Simulation summary

crystal & symmetry & system & theory & remark & result \\
\hline
B-niobium(V) oxide & C2/c & substitutional Ru impurity at the Nb site (Ru_Nb) & HSE06 hybrid DFT & less sure for a partly filled d or f shell; the host's gap is unsure & transition level above valence band (-2/-3) 3.63 eV; transition level below conduction band (-2/-3) 0.54 eV \\
splitting of a free SOCl2 molecule into neutral SOCl and Cl fragments & - & - & B2GP-PLYP-D3(BJ)//ωB97X-D3(BJ) & not checked against measurements & bond dissociation energy at 0 K 2.09 eV \\